First-principles data

## tetragonal Au2MgSiTe4 (space group I-4, No. 82)
GGA-PBEsol results
formation energy: -0.2 eV atom⁻¹

## rhombohedral MgHfN2 (space group R-3m, No. 166)
GGA-PBEsol results
formation energy: -1.6 eV atom⁻¹

## orthorhombic Ir2AgZn4 (space group Cmmm, No. 65)
GGA-PBEsol results
formation energy: -0.2 eV atom⁻¹

## tetragonal BaAuZn2Si (space group I4mm, No. 107)
MS2 results
formation energy: -0.3 eV atom⁻¹

## Mo2Ru3Ir2Rh (space group Amm2)
WC results
remark: doubtful: it includes the strain energy of another functional's geometry
formation energy: -0.2 eV atom⁻¹

## antipolar orthorhombic hafnium dioxide
optB88-vdW results
remark: doubtful: it includes the strain energy of another functional's geometry
formation energy: -3.9 eV atom⁻¹
observed: HfO2 (monoclinic, P21/c): formation enthalpy = -1144.7 kJ/mol (298 K)

## trigonal Sb3AlN3P (space group P3m1, No. 156)
r2SCAN+SOC results
formation energy: 0.2 eV atom⁻¹

## orthorhombic In4As3Sb (space group Pmm2, No. 25)
MS-PBEl results
formation energy: -0.2 eV atom⁻¹

## Cd4Hg2Se4TeS (space group Cm)
revTPSS results
remark: doubtful: it includes the strain energy of another functional's geometry
formation energy: -0.4 eV atom⁻¹

## tetragonal CaRu2GeAs (space group I4mm, No. 107)
r²SCAN results
formation energy: -0.7 eV atom⁻¹

## orthorhombic YMg5Pd3Zn3 (space group Imm2, No. 44)
HSE06 results
formation energy: -0.5 eV atom⁻¹

## triclinic Zn2GeSiSbAs3 (space group P1, No. 1)
r²SCAN results
formation energy: -0.2 eV atom⁻¹